Relaxed structures from a DFT study of interstitial H in amorphous In-Sn-Zn oxide (In:Sn:Zn = 1:1:1)

They can include metastable forms and reference structures, such as a clean host or a free molecule. Learned potentials proposed many of the starting structures, and made any amorphous part.

A periodic cell (HIn20O90Sn20Zn20, charge +1), relaxed in r2SCAN:
151
Lattice="12.3574 0 0 0 12.3574 0 0 0 12.3574" pbc="T T T"
In 10.282 7.694 0.125
Zn 6.517 9.175 0.072
O 11.673 1.055 0.214
O 0.082 7.526 0.164
H 4.522 1.621 0.303
O 11.797 4.017 0.316
O 10.737 9.788 0.4
In 0.765 5.623 0.753
O 8.324 8.79 0.849
O 1.819 9.991 0.759
O 4.29 0.354 1.214
O 7.124 2.065 1.163
Sn 9.212 10.848 1.162
O 6.685 6.446 1.363
Sn 4.582 6.777 1.423
O 2.454 7.011 1.383
O 7.135 11.093 1.355
Zn 6.155 0.466 1.538
O 4.936 8.861 1.453
Zn 12.309 9.827 1.464
In 3.706 10.686 1.477
O 1.218 2.021 1.632
Zn 6.571 4.278 1.628
O 4.55 4.599 1.634
O 9.739 0.335 2.015
O 9.89 7.05 2.215
Sn 11.755 1.086 2.257
Zn 2.831 1.202 2.288
O 10.546 2.784 2.362
Sn 8.663 1.986 2.506
Sn 7.946 7.548 2.459
O 12.171 11.496 2.524
O 8.244 4.038 2.607
In 10.348 4.878 2.627
O 0.008 5.682 2.664
O 2.603 11.729 3.045
O 0.099 8.668 3.124
O 9.119 10.304 3.179
Zn 3.756 4.171 3.311
O 7.156 0.523 3.437
O 4.667 6.814 3.419
O 5.073 10.825 3.364
Sn 7.109 10.798 3.39
In 1.553 7.071 3.497
O 6.902 8.804 3.584
Zn 11.001 7.559 3.781
O 3.262 2.305 3.922
In 4.79 8.793 3.9
In 1.082 10.539 3.904
O 7.849 6.277 4.007
O 2.632 8.947 4.072
O 12.115 1.507 4.201
O 5.711 4.036 4.281
O 2.554 5.31 4.263
Zn 3.86 11.889 4.506
O 8.871 2.268 4.558
Zn 7.77 3.966 4.583
Zn 5.911 5.948 4.628
O 10.376 5.775 4.662
In 1.436 2.044 5.244
In 9.853 10.406 5.156
Zn 10.635 1.694 5.442
O 9.974 8.315 5.413
O 11.966 10.329 5.429
O 7.472 10.881 5.427
In 7.691 0.75 5.506
In 4.729 2.731 5.601
O 0.714 6.868 5.561
O 2.069 11.729 5.728
Zn 11.825 5.253 5.773
Sn 8.673 6.69 5.848
O 9.654 12.342 5.874
Zn 2.8 8.944 6.024
O 4.806 9.385 6
O 5 12.294 5.986
O 0.904 3.932 6.143
O 6.592 7.061 6.052
O 8.173 4.782 6.274
Sn 2.382 5.488 6.266
O 3.585 7.127 6.31
Zn 12.082 8.406 6.38
O 6.558 2.171 6.49
O 3.013 1.944 6.578
O 0.066 1.12 6.844
O 4.068 4.355 6.938
Sn 6.066 10.733 6.919
Sn 0.468 11.419 7.002
O 1.398 9.436 7.178
Sn 5.223 7.71 7.341
In 3.343 0.089 7.448
O 10.076 2.318 7.351
O 11.058 4.919 7.559
Zn 10.026 0.227 7.79
O 9.068 7.081 7.842
O 11.122 10.933 7.913
In 12.014 2.961 8.022
In 8.745 3.83 7.969
O 6.565 9.107 8.044
O 7.259 12.022 7.974
O 1.729 6.046 8.106
Zn 3.15 3.05 8.272
O 11.839 8.008 8.34
O 4.672 11.14 8.367
In 6.247 1.474 8.467
Zn 5.383 4.633 8.602
O 1.661 11.875 8.593
O 5.798 6.47 8.796
In 1.684 8.099 8.776
O 3.875 8.489 8.795
O 4.209 1.504 8.873
Sn 10.731 6.388 8.921
O 1.409 3.294 9.023
O 6.901 3.39 9.056
In 7.988 8.16 9.333
O 9.227 0.64 9.451
O 8.912 10.034 9.521
O 9.351 4.933 9.649
In 11.019 9.723 9.665
O 3.75 4.426 9.781
Sn 1.712 5.062 9.889
Sn 4.462 10.064 10.007
Sn 7.808 11.584 10.062
O 11.979 5.381 10.244
O 11.544 2.524 10.326
O 10.086 7.813 10.348
Zn 4.96 7.195 10.409
O 1.042 9.522 10.394
O 6.588 0.785 10.459
Sn 1.305 11.578 10.547
O 11.665 11.644 10.529
O 1.99 6.934 10.553
Zn 3.759 0.987 10.675
O 6.284 10.357 10.813
O 3.325 11.447 10.909
O 6.896 7.628 11.024
Sn 10.383 0.885 11.062
O 1.793 1.113 11.124
Sn 10.429 4.209 11.202
In 7.182 2.526 11.389
O 3.866 8.807 11.428
O 9.257 2.582 11.621
In 4.253 4.228 11.849
Zn 7.564 5.997 11.849
O 8.968 11.893 11.782
O 4.665 2.199 11.855
O 1.936 4.21 11.858
O 6.499 4.371 11.918
O 4.344 6.269 11.903
Sn 0.69 2.485 12.047
Sn 1.937 8.322 12.006
O 9.485 5.656 12.316

A periodic cell (HIn20O90Sn20Zn20, charge +1), relaxed in HSE06:
151
Lattice="12.3574 0 0 0 12.3574 0 0 0 12.3574" pbc="T T T"
In 10.282 7.699 0.123
Zn 6.526 9.168 0.057
O 11.656 1.069 0.218
O 0.084 7.526 0.155
H 4.501 1.619 0.311
O 11.799 4.021 0.299
O 10.72 9.783 0.451
In 0.755 5.627 0.741
O 1.835 9.966 0.776
O 8.32 8.78 0.86
O 4.289 0.33 1.227
O 7.149 2.048 1.171
Sn 9.206 10.859 1.175
O 6.683 6.448 1.355
Sn 4.577 6.784 1.416
O 2.455 7.004 1.371
O 4.927 8.857 1.44
O 7.15 11.087 1.37
Zn 12.318 9.849 1.472
In 3.703 10.674 1.502
Zn 6.156 0.459 1.552
O 1.211 2.002 1.613
Zn 6.578 4.3 1.625
O 4.549 4.612 1.632
O 9.746 0.343 2.021
O 9.877 7.028 2.205
Sn 11.758 1.094 2.256
Zn 2.824 1.189 2.302
O 10.544 2.791 2.364
Sn 8.674 1.988 2.511
Sn 7.941 7.536 2.452
O 12.19 11.517 2.541
O 8.248 4.031 2.614
O 0.014 5.682 2.649
In 10.36 4.876 2.663
O 0.103 8.67 3.137
O 2.606 11.711 3.057
O 9.114 10.33 3.192
Zn 3.752 4.192 3.314
O 7.156 0.503 3.438
O 4.685 6.823 3.402
O 5.078 10.802 3.367
Sn 7.109 10.787 3.397
In 1.546 7.075 3.493
O 6.906 8.8 3.565
Zn 10.982 7.572 3.77
O 3.244 2.329 3.923
In 4.796 8.785 3.906
In 1.081 10.533 3.915
O 7.852 6.289 4.012
O 2.638 8.941 4.08
O 12.122 1.539 4.191
O 5.703 4.041 4.306
O 2.561 5.346 4.272
Zn 3.855 11.844 4.521
O 8.862 2.25 4.551
Zn 7.764 3.959 4.588
Zn 5.914 5.957 4.631
O 10.383 5.783 4.661
In 1.43 2.073 5.244
In 9.852 10.406 5.154
Zn 10.636 1.673 5.444
O 9.946 8.322 5.403
O 11.96 10.331 5.436
O 7.455 10.884 5.433
In 7.683 0.738 5.49
In 4.709 2.735 5.601
O 0.727 6.879 5.566
O 2.063 11.698 5.735
Zn 11.836 5.282 5.785
Sn 8.67 6.696 5.848
O 9.638 12.331 5.883
Zn 2.809 8.93 6.033
O 4.823 9.367 6.001
O 4.983 12.253 5.999
O 0.921 3.948 6.136
O 6.604 7.05 6.069
O 8.208 4.784 6.267
Sn 2.386 5.501 6.269
O 3.603 7.117 6.323
Zn 12.105 8.415 6.397
O 6.521 2.123 6.467
O 3.007 1.916 6.564
O 0.052 1.12 6.831
O 4.038 4.337 6.936
Sn 6.061 10.727 6.93
Sn 0.472 11.423 6.993
O 1.406 9.432 7.191
Sn 5.232 7.711 7.345
In 3.348 0.076 7.445
O 10.082 2.338 7.361
O 11.086 4.938 7.567
Zn 10.043 0.236 7.791
O 9.078 7.084 7.842
O 11.147 10.943 7.921
In 12.007 2.977 8.017
In 8.747 3.841 7.967
O 6.575 9.1 8.034
O 7.234 12.014 8.003
O 1.751 6.055 8.113
Zn 3.128 3.033 8.262
O 11.845 8.008 8.351
O 4.657 11.116 8.363
In 6.246 1.477 8.465
Zn 5.363 4.627 8.6
O 1.653 11.891 8.574
O 5.763 6.461 8.787
In 1.694 8.101 8.788
O 3.885 8.497 8.798
O 4.211 1.496 8.863
Sn 10.737 6.395 8.925
O 1.393 3.314 9.008
O 6.902 3.391 9.006
In 8.005 8.18 9.322
O 9.245 0.62 9.458
O 8.912 10.045 9.527
O 9.377 4.923 9.631
In 11.016 9.728 9.651
O 3.736 4.409 9.795
Sn 1.713 5.065 9.888
Sn 4.455 10.07 10.011
Sn 7.81 11.592 10.067
O 11.982 5.385 10.236
O 11.55 2.52 10.336
O 10.101 7.831 10.344
Zn 4.949 7.205 10.4
O 1.055 9.53 10.395
O 6.616 0.811 10.455
Sn 1.299 11.582 10.514
O 11.668 11.631 10.547
O 1.989 6.933 10.558
Zn 3.733 1.002 10.67
O 6.276 10.374 10.806
O 3.304 11.452 10.875
O 6.907 7.633 10.991
Sn 10.387 0.883 11.064
O 1.763 1.108 11.113
Sn 10.438 4.214 11.192
In 7.203 2.517 11.416
O 3.855 8.809 11.416
O 9.266 2.589 11.591
Zn 7.556 5.998 11.83
O 8.974 11.892 11.787
O 4.633 2.198 11.872
O 1.922 4.21 11.852
In 4.252 4.23 11.854
O 6.502 4.35 11.917
O 4.375 6.262 11.905
Sn 0.678 2.483 12.042
Sn 1.937 8.323 12.005
O 9.487 5.675 12.268

A periodic cell (In20O90Sn20Zn20), relaxed in r2SCAN:
150
Lattice="12.3574 0 0 0 12.3574 0 0 0 12.3574" pbc="T T T"
In 10.301 7.695 0.132
Zn 6.491 9.174 0.062
O 11.659 1.06 0.214
O 0.091 7.501 0.155
O 11.792 3.999 0.317
O 10.731 9.781 0.406
In 0.764 5.598 0.762
O 8.299 8.838 0.845
O 1.805 9.951 0.761
O 4.172 0.211 1.008
Zn 6.013 0.554 1.099
Sn 9.188 10.854 1.147
O 7.152 2.056 1.166
O 7.103 11.194 1.323
O 6.691 6.499 1.386
Sn 4.585 6.742 1.443
O 2.451 6.987 1.397
O 4.928 8.836 1.463
Zn 12.302 9.828 1.465
In 3.683 10.618 1.506
O 1.215 2.025 1.631
Zn 6.591 4.267 1.615
O 4.572 4.595 1.668
O 9.731 0.33 2.008
Zn 2.853 1.165 2.176
O 9.868 7.079 2.215
Sn 11.738 1.093 2.255
O 10.504 2.771 2.372
Sn 7.936 7.616 2.481
O 12.163 11.499 2.518
Sn 8.616 1.942 2.562
In 10.303 4.871 2.608
O 8.218 4.023 2.651
O 12.333 5.684 2.663
O 2.585 11.734 3.031
O 0.104 8.658 3.12
O 9.076 10.329 3.16
Zn 3.775 4.108 3.331
O 4.661 6.825 3.442
O 5.04 10.857 3.374
Sn 7.066 10.913 3.353
O 7.185 0.588 3.53
In 1.566 7.054 3.495
O 6.894 8.89 3.574
Zn 11.015 7.533 3.77
O 3.297 2.211 3.92
In 4.807 8.811 3.897
In 1.076 10.543 3.897
O 7.84 6.319 4.009
O 2.636 8.947 4.053
O 12.12 1.507 4.197
O 5.703 4.023 4.331
O 2.56 5.269 4.264
Zn 3.836 11.968 4.489
O 8.892 2.289 4.614
Zn 7.756 3.95 4.615
Zn 5.907 5.943 4.633
O 10.364 5.764 4.657
In 9.821 10.403 5.129
In 1.456 1.966 5.256
Zn 10.646 1.708 5.442
O 9.976 8.314 5.401
O 11.947 10.322 5.41
O 7.461 10.892 5.414
O 0.716 6.859 5.543
In 7.722 0.758 5.589
In 4.736 2.691 5.638
Zn 11.835 5.24 5.747
O 2.027 11.805 5.706
Sn 8.676 6.686 5.846
O 9.682 12.332 5.879
Zn 2.799 8.899 6.001
O 4.798 9.368 5.996
O 4.966 12.308 5.996
O 0.9 3.895 6.127
O 6.59 7.054 6.062
O 8.168 4.785 6.293
Sn 2.392 5.441 6.273
O 3.585 7.095 6.311
Zn 12.066 8.401 6.359
O 3.009 1.95 6.631
O 6.557 2.168 6.559
O 0.014 1.105 6.857
Sn 6.056 10.73 6.895
O 4.074 4.332 6.959
Sn 0.46 11.403 6.981
O 1.402 9.432 7.141
Sn 5.218 7.704 7.344
O 10.072 2.341 7.363
In 3.341 0.094 7.505
O 11.085 4.939 7.543
Zn 10.113 0.245 7.779
O 9.077 7.084 7.836
O 11.138 10.904 7.914
In 12.019 2.985 8.004
In 8.704 3.807 7.99
O 6.563 9.104 8.035
O 7.243 12.027 7.953
O 1.713 6.034 8.093
O 11.844 8.005 8.327
O 4.667 11.098 8.341
Zn 3.184 2.995 8.377
In 6.183 1.447 8.53
Zn 5.367 4.635 8.593
O 1.634 11.865 8.572
O 5.803 6.472 8.806
In 1.678 8.095 8.754
O 3.859 8.476 8.776
Sn 10.74 6.384 8.915
O 4.169 1.429 9
O 1.404 3.29 9.027
O 6.872 3.382 9.08
In 7.983 8.146 9.321
O 9.267 0.604 9.42
O 8.929 10.005 9.489
O 9.358 4.935 9.639
In 11.04 9.718 9.676
O 3.737 4.463 9.772
Sn 1.715 5.059 9.889
Sn 4.469 10.037 9.99
Sn 7.84 11.558 10.023
O 11.979 5.372 10.242
O 11.557 2.516 10.329
Zn 4.973 7.154 10.44
O 10.1 7.803 10.352
O 1.04 9.519 10.381
O 6.656 0.736 10.475
O 1.987 6.935 10.533
Sn 1.322 11.592 10.529
O 11.682 11.65 10.532
O 6.289 10.341 10.794
O 3.319 11.415 10.852
Zn 3.879 0.944 11.046
O 6.906 7.635 11.025
Sn 10.375 0.89 11.055
O 1.833 1.098 11.174
Sn 10.427 4.196 11.196
In 7.112 2.576 11.369
O 3.882 8.775 11.419
O 9.225 2.583 11.554
O 4.948 2.281 11.79
In 4.293 4.178 11.847
O 8.996 11.858 11.751
O 1.936 4.201 11.858
Zn 7.615 6.052 11.892
O 4.321 6.229 11.922
Sn 0.693 2.475 12.039
O 6.58 4.459 11.961
Sn 1.938 8.304 11.993
O 9.529 5.652 12.345

A periodic cell (In20O90Sn20Zn20), relaxed in HSE06:
150
Lattice="12.3574 0 0 0 12.3574 0 0 0 12.3574" pbc="T T T"
Zn 6.504 9.165 0.047
O 0.092 7.497 0.15
In 10.306 7.697 0.128
O 11.64 1.073 0.22
O 11.785 4.004 0.304
O 10.715 9.773 0.456
In 0.752 5.6 0.753
O 1.814 9.928 0.779
O 8.298 8.831 0.857
O 4.18 0.196 1.037
Zn 6.021 0.536 1.16
O 7.166 2.04 1.172
Sn 9.183 10.861 1.159
O 7.119 11.182 1.341
O 6.688 6.501 1.376
Sn 4.58 6.752 1.432
O 2.45 6.98 1.385
O 4.919 8.835 1.45
Zn 12.308 9.853 1.476
In 3.679 10.61 1.518
O 1.203 2.006 1.617
Zn 6.603 4.296 1.61
O 4.572 4.614 1.662
O 9.737 0.334 2.014
Zn 2.843 1.153 2.194
O 9.856 7.053 2.204
Sn 11.738 1.099 2.256
O 10.503 2.774 2.378
Sn 7.932 7.6 2.47
O 12.181 11.519 2.54
Sn 8.623 1.942 2.561
O 8.225 4.015 2.658
In 10.317 4.863 2.655
O 12.339 5.682 2.653
O 2.59 11.712 3.043
O 0.107 8.661 3.134
O 9.077 10.351 3.174
Zn 3.772 4.138 3.33
O 4.68 6.834 3.423
O 5.051 10.833 3.374
Sn 7.071 10.893 3.361
O 7.186 0.567 3.515
In 1.558 7.06 3.491
O 6.9 8.88 3.556
Zn 10.994 7.547 3.759
O 3.275 2.249 3.921
In 4.813 8.804 3.899
In 1.076 10.536 3.912
O 7.845 6.329 4.012
O 2.641 8.94 4.063
O 12.125 1.537 4.19
O 2.567 5.308 4.276
O 5.695 4.03 4.354
Zn 3.832 11.91 4.507
O 8.882 2.266 4.605
Zn 7.75 3.938 4.621
Zn 5.914 5.954 4.629
O 10.37 5.771 4.657
In 9.823 10.4 5.13
In 1.448 2.003 5.25
Zn 10.642 1.684 5.443
O 9.947 8.317 5.39
O 11.944 10.319 5.423
O 7.442 10.894 5.419
O 0.727 6.872 5.546
In 7.708 0.743 5.562
In 4.711 2.701 5.634
O 2.022 11.763 5.709
Zn 11.844 5.272 5.76
Sn 8.673 6.69 5.846
O 9.661 12.319 5.89
Zn 2.811 8.886 6.01
O 4.817 9.348 5.996
O 4.95 12.261 6.009
O 0.914 3.912 6.121
O 6.602 7.042 6.076
O 8.201 4.786 6.286
Sn 2.393 5.456 6.278
O 3.6 7.087 6.333
Zn 12.094 8.41 6.379
O 6.519 2.119 6.527
O 3 1.919 6.609
O 0.004 1.103 6.844
Sn 6.051 10.722 6.907
O 4.037 4.312 6.958
Sn 0.468 11.406 6.977
O 1.417 9.428 7.16
Sn 5.231 7.703 7.348
O 10.078 2.361 7.373
In 3.35 0.083 7.503
O 11.113 4.96 7.55
Zn 10.129 0.252 7.78
O 9.088 7.087 7.836
O 11.165 10.915 7.924
In 12.012 3.002 7.992
In 8.704 3.818 7.989
O 6.577 9.096 8.022
O 7.22 12.012 7.979
O 1.731 6.044 8.101
O 11.853 8.005 8.338
O 4.649 11.069 8.338
Zn 3.154 2.98 8.365
In 6.191 1.45 8.522
Zn 5.344 4.627 8.591
O 1.633 11.882 8.559
O 5.779 6.457 8.792
In 1.691 8.097 8.769
O 3.88 8.473 8.796
Sn 10.748 6.392 8.92
O 4.179 1.429 8.974
O 1.383 3.309 9.012
O 6.872 3.381 9.033
In 8.003 8.166 9.307
O 9.286 0.581 9.429
O 8.931 10.017 9.498
O 9.384 4.927 9.619
In 11.041 9.727 9.665
O 3.717 4.449 9.781
Sn 1.71 5.061 9.889
Sn 4.461 10.047 10.002
Sn 7.842 11.566 10.028
O 11.979 5.374 10.236
O 11.556 2.514 10.345
O 10.12 7.825 10.347
Zn 4.959 7.167 10.42
O 1.056 9.53 10.384
O 6.678 0.755 10.46
O 1.982 6.935 10.541
Sn 1.319 11.601 10.505
O 11.688 11.641 10.551
O 6.283 10.354 10.788
O 3.306 11.429 10.833
Zn 3.862 0.964 11.03
O 6.914 7.643 10.989
Sn 10.371 0.892 11.061
O 1.808 1.1 11.168
Sn 10.427 4.199 11.189
In 7.107 2.559 11.398
O 3.861 8.789 11.417
O 9.222 2.589 11.525
O 4.935 2.293 11.785
In 4.296 4.188 11.846
O 9 11.856 11.758
O 1.914 4.201 11.853
Zn 7.606 6.053 11.863
O 4.349 6.231 11.917
Sn 0.675 2.475 12.038
O 6.588 4.446 11.956
Sn 1.934 8.305 11.995
O 9.527 5.679 12.286

A periodic cell (HIn20O90Sn20Zn20, charge +1), relaxed in r2SCAN:
151
Lattice="12.3574 0 0 0 12.3574 0 0 0 12.3574" pbc="T T T"
O 9.59 5.608 0.078
Zn 6.476 9.173 0.106
O 11.673 1.008 0.2
O 0.089 7.548 0.155
In 10.301 7.754 0.172
O 11.798 4.008 0.296
O 10.691 9.82 0.464
Zn 12.268 10.875 0.51
In 0.85 5.631 0.626
O 1.744 10.079 0.625
O 8.289 8.84 0.879
O 4.132 0.203 0.986
Zn 5.971 0.554 1.094
O 7.106 2.047 1.194
Sn 9.136 10.871 1.188
O 7.048 11.19 1.347
O 2.457 7.063 1.358
O 6.689 6.507 1.486
Sn 4.572 6.729 1.461
O 4.902 8.839 1.469
In 3.667 10.607 1.475
O 1.201 2.044 1.583
O 4.474 4.59 1.66
Zn 6.494 4.191 1.753
O 9.684 0.343 2.025
H 12.241 8.421 2.007
Zn 2.796 1.122 2.164
Sn 11.706 1.182 2.248
In 10.42 4.845 2.2
O 10.461 2.756 2.273
O 9.894 7.112 2.251
O 12.143 11.586 2.287
O 0.084 5.668 2.509
Sn 7.966 7.638 2.548
Sn 8.568 1.962 2.596
O 8.226 4.034 2.621
O 12.351 8.528 2.969
O 2.511 11.651 2.983
O 9.016 10.327 3.18
Zn 3.688 4.03 3.329
O 4.986 10.845 3.389
Sn 7.01 10.93 3.389
O 4.626 6.79 3.464
In 1.57 6.949 3.473
O 7.179 0.604 3.584
O 6.861 8.892 3.612
In 0.922 10.409 3.556
O 3.238 2.102 3.897
Zn 10.987 7.201 3.926
In 4.769 8.78 3.889
O 2.529 8.889 3.964
O 7.894 6.369 4.124
O 12.153 1.494 4.169
O 5.516 3.951 4.188
O 2.495 5.221 4.325
O 10.423 5.245 4.349
Zn 3.755 11.949 4.476
O 8.991 2.296 4.623
Zn 8.673 4.283 4.562
Zn 5.942 5.765 4.552
In 9.776 10.368 5.119
In 1.493 1.907 5.255
O 0.265 6.934 5.259
O 11.937 10.328 5.252
Zn 10.698 1.656 5.431
O 9.86 8.24 5.429
O 7.457 10.891 5.432
In 7.771 0.805 5.612
In 4.824 2.638 5.611
Zn 11.798 5.118 5.67
O 2.074 11.905 5.712
Zn 2.711 8.951 5.898
O 9.695 12.298 5.891
Sn 8.365 6.902 6.048
O 6.348 7.012 6.021
O 4.708 9.394 5.976
O 4.977 12.346 5.959
O 0.913 3.856 6.154
O 8.2 4.918 6.338
Sn 2.489 5.3 6.329
O 3.408 7.122 6.329
Zn 11.979 8.411 6.351
O 3.062 2.024 6.633
O 6.622 2.189 6.622
O 12.319 1.089 6.816
Sn 6.035 10.749 6.877
Sn 0.471 11.384 6.858
O 4.183 4.343 6.97
O 1.321 9.418 7.066
Sn 5.066 7.74 7.345
O 10.065 2.364 7.383
In 3.366 0.133 7.472
O 11.055 4.979 7.505
Zn 10.191 0.268 7.761
O 11.214 10.915 7.924
In 12.018 3.021 7.96
In 8.672 3.811 7.982
O 1.648 6.01 8.035
O 8.976 7.174 7.951
O 6.537 9.074 7.96
O 7.235 12.019 7.978
O 11.802 8 8.312
O 4.661 11.106 8.319
Zn 3.216 2.979 8.416
O 1.622 11.894 8.474
In 6.197 1.458 8.563
Zn 5.4 4.672 8.622
In 1.65 8.077 8.694
O 3.771 8.538 8.743
O 5.732 6.541 8.813
Sn 10.697 6.391 8.915
O 4.182 1.413 9.016
O 1.402 3.277 9.005
O 6.872 3.411 9.121
O 9.348 0.545 9.419
In 7.891 8.211 9.423
O 8.943 10.005 9.473
O 9.344 4.947 9.646
In 11.041 9.682 9.644
O 3.734 4.472 9.755
Sn 1.71 5.055 9.849
Sn 4.487 10.034 9.964
Sn 7.858 11.563 10.009
O 11.97 5.359 10.213
O 11.565 2.491 10.343
O 1.094 9.507 10.286
O 10.111 7.801 10.398
Sn 1.395 11.585 10.396
O 6.699 0.747 10.494
O 1.952 6.928 10.515
Zn 4.983 7.152 10.491
O 6.332 10.275 10.746
O 3.357 11.422 10.806
O 11.761 11.5 10.774
Zn 3.881 0.944 11.058
Sn 10.34 0.903 11.088
O 1.832 1.079 11.124
O 6.899 7.592 11.117
Sn 10.439 4.191 11.163
In 7.101 2.595 11.413
O 3.887 8.78 11.402
O 9.22 2.595 11.546
O 4.946 2.284 11.781
O 1.935 4.178 11.798
In 4.293 4.179 11.85
O 8.978 11.863 11.766
O 4.3 6.225 11.936
Sn 0.698 2.459 11.994
Zn 7.618 6.028 12.041
Sn 1.919 8.351 11.953
O 6.562 4.457 12.056

A periodic cell (HIn20O90Sn20Zn20, charge +1), relaxed in r2SCAN:
151
Lattice="12.3574 0 0 0 12.3574 0 0 0 12.3574" pbc="T T T"
O 9.597 5.612 0.101
Zn 6.512 9.149 0.137
O 11.68 0.98 0.226
O 0.052 7.533 0.203
In 10.284 7.773 0.195
O 11.81 4.007 0.315
O 10.694 9.847 0.482
Zn 12.226 10.974 0.55
In 0.863 5.63 0.655
O 1.625 10.095 0.72
O 8.316 8.815 0.906
O 4.152 0.165 0.956
Zn 5.989 0.511 1.133
O 7.086 2.037 1.208
Sn 9.146 10.885 1.221
O 2.455 7.073 1.379
In 3.667 10.541 1.35
O 7.068 11.161 1.377
O 6.702 6.49 1.501
Sn 4.576 6.755 1.461
O 4.982 8.818 1.538
O 1.215 2.027 1.603
O 4.456 4.628 1.649
Zn 6.487 4.211 1.767
O 9.68 0.362 2.041
H 12.23 8.401 2.042
Zn 2.812 1.071 2.166
In 10.433 4.856 2.23
Sn 11.703 1.207 2.282
O 10.45 2.771 2.267
O 9.911 7.101 2.28
O 12.115 11.611 2.372
O 0.112 5.639 2.542
Sn 8.557 1.97 2.605
O 8.217 4.03 2.635
Sn 7.977 7.613 2.575
O 2.557 11.597 2.95
O 12.353 8.508 3.003
O 9.039 10.345 3.212
Zn 3.685 4.033 3.327
O 5.018 10.827 3.41
Sn 7.029 10.913 3.426
O 4.631 6.783 3.474
In 1.582 6.935 3.499
In 0.953 10.386 3.537
O 7.177 0.597 3.589
O 6.908 8.872 3.666
O 3.244 2.098 3.894
In 4.799 8.773 3.897
Zn 10.991 7.206 3.971
O 2.543 8.863 3.996
O 7.908 6.33 4.136
O 12.15 1.578 4.189
O 5.514 3.934 4.176
O 2.525 5.228 4.368
O 10.436 5.243 4.381
Zn 5.947 5.745 4.545
Zn 3.761 11.89 4.48
O 8.995 2.292 4.634
Zn 8.679 4.278 4.579
In 9.805 10.357 5.149
In 1.508 1.896 5.268
O 0.292 6.92 5.301
O 11.976 10.278 5.282
O 9.854 8.23 5.429
Zn 10.701 1.666 5.463
O 7.464 10.9 5.473
In 7.778 0.795 5.611
In 4.814 2.615 5.597
Zn 11.811 5.103 5.696
O 2.074 11.893 5.701
Zn 2.737 8.941 5.914
O 9.707 12.294 5.91
O 6.354 7.005 5.996
O 4.729 9.346 6.006
O 4.963 12.29 5.993
Sn 8.368 6.892 6.058
O 0.932 3.853 6.188
O 8.205 4.906 6.36
Sn 2.491 5.299 6.369
Zn 12.041 8.411 6.384
O 3.405 7.127 6.455
O 3.071 1.995 6.648
O 6.6 2.152 6.617
O 12.326 1.085 6.816
Sn 6.03 10.72 6.911
Sn 0.483 11.383 6.862
O 4.187 4.319 6.973
O 1.399 9.425 7.138
O 10.085 2.354 7.41
Sn 5.124 7.712 7.376
In 3.384 0.101 7.5
O 11.063 4.957 7.534
Zn 10.191 0.257 7.787
O 9.025 7.172 7.948
O 11.218 10.903 7.919
In 12.046 3.003 7.983
In 8.72 3.827 8.008
O 6.597 9.041 7.952
O 7.188 11.979 8.046
O 1.636 6.008 8.076
O 11.838 8.001 8.333
O 4.57 10.941 8.317
Zn 3.227 2.967 8.429
O 1.6 11.941 8.474
In 6.223 1.456 8.581
Zn 5.436 4.612 8.573
O 5.908 6.45 8.739
In 1.701 8.068 8.741
Sn 10.731 6.391 8.93
O 4.206 1.4 9.016
O 1.425 3.28 9.037
O 3.935 8.331 9.019
O 6.911 3.389 9.127
O 9.33 0.546 9.436
In 7.94 8.189 9.426
O 8.948 10.008 9.519
O 3.757 4.522 9.75
O 9.358 4.967 9.675
In 11.053 9.687 9.652
Sn 1.719 5.064 9.883
Sn 4.469 10.02 10.072
Sn 7.849 11.557 10.053
O 11.982 5.356 10.239
O 1.082 9.531 10.297
O 11.567 2.491 10.37
Zn 5.077 7.015 10.386
O 10.129 7.803 10.41
Sn 1.373 11.619 10.392
O 6.685 0.743 10.532
O 1.931 6.949 10.575
O 3.337 11.491 10.749
O 6.32 10.273 10.806
O 11.74 11.529 10.755
Sn 10.334 0.91 11.104
Zn 3.885 0.971 11.083
O 1.825 1.102 11.136
O 6.909 7.589 11.111
Sn 10.443 4.196 11.189
In 7.089 2.593 11.441
O 9.217 2.602 11.565
O 3.749 9.052 11.683
O 4.927 2.332 11.779
O 1.951 4.189 11.82
In 4.301 4.235 11.848
O 8.973 11.878 11.797
O 4.322 6.313 11.909
Sn 0.7 2.462 12.024
Sn 1.835 8.393 12.006
O 6.561 4.47 12.062
Zn 7.636 6.03 12.057
